Calculated properties

DFT-HSE06 run on InSbO₃ (R3m) finished: computed band-gap energy = 4.2 eV
DFT-HSE06 run on Li₂CaSiS₄ (I4̄2m) finished: computed band-gap energy = 3.7 eV
DFT-HSE06 run on Y3NiGa3Si2 (P-62m) finished: computed band-gap energy = 0.0 eV
DFT (LDA) run on Pb₂Sn₂ZnTe₅ (P3m1) finished: computed band-gap energy = 0.6 eV
r2SCAN0 run on Na₄GaBr₅ (I4/m) finished: computed band-gap energy = 4.7 eV
DFT-HSE06 run on YCu₃Al₂ (Cmmm) finished: computed band-gap energy = 0.0 eV
DFT-HSE06 run on Sc5AgS8 (F-43m) finished: computed band-gap energy = 2.4 eV
DD-RSH-CAM run on BeHgS2 (P-4m2), -2.25% uniaxial strain along [001] finished: computed band-gap energy = 2.4 eV
HISS run on CsSrBiBr6 (P312), -1.6% biaxial strain in the (11-20) plane finished: computed band-gap energy = 4.8 eV
DFT-r2SCAN run on Cd₅MgS₄Te₂ (Pmm2) finished: computed band-gap energy = 1.1 eV
r2SCAN+rVV10 run on MgPbS2 (P63mc) finished: computed band-gap energy = 1.9 eV
DFT-HSE06 run on InAl₃P₂As₂ (R3m), external pressure of 6 GPa finished: computed band-gap energy = 1.8 eV
DFT-PBEsol run on Hf₂ZrAgN (P4/mmm) finished: computed band-gap energy = 0.0 eV
rVV10 run on 2H-NbS2 (P63/mmc), +2.25% shear strain between [1-100] and [0001] finished: computed band-gap energy = 0.0 eV; vs experiment: unstrained NbS2 (2H, P63/mmc): band gap 0 eV (a metal, no gap)
DFT-HSE06 run on Ba2Cu3Al (Cm) finished: computed band-gap energy = 0.0 eV
DFT-r2SCAN run on Ti₂CuAg₃ (P6̄m2), (112̄0) in-plane biaxial strain of -0.75% finished: computed band-gap energy = 0.0 eV